Simulation summary

monoclinic ordered Hf0.5Ti0.5SeTe (#8), isolated sheet, layer count 1 by DFT (PBEsol) → density of states within about 0.2 eV of the Fermi energy 0.253 states/eV per atom
orthorhombic La2PtPd2 (#71), (010) facet, 13.3 Å slab by r2SCAN+SOC → density of states within about 0.2 eV of the Fermi energy 0.687 states/eV per atom
ZrTiC2 (R-3m) by DFT (PBEsol) → density of states within about 0.2 eV of the Fermi energy 0.154 states/eV per atom, mean carrier speed at the Fermi energy 5.495 10⁵ m/s
monoclinic W4Mo2C3 (#8), (010) facet, 9.0 Å slab by DFT (PBEsol) → density of states within about 0.2 eV of the Fermi energy 0.806 states/eV per atom
orthorhombic PdAu2Al6 (#71) by MS0 → density of states within about 0.2 eV of the Fermi energy 0.311 states/eV per atom
Zr2WTiTe8 (C2/m), sheet, 2 layers by MS-B86bl → density of states within about 0.2 eV of the Fermi energy 0.580 states/eV per atom
BaPd2Sb2, (100) surface slab, roughly 7 Å in thickness, outermost Pd sites occupied by Ni by hybrid DFT (HSE06) → density of states within about 0.2 eV of the Fermi energy 0.466 states/eV per atom
tetragonal RaCrS2 (#129) by optPBE-vdW → density of states within about 0.2 eV of the Fermi energy 0.175 states/eV per atom, spin polarisation near the Fermi level 89.23 %, largest atomic spin magnetic moment 3.483 Bohr magnetons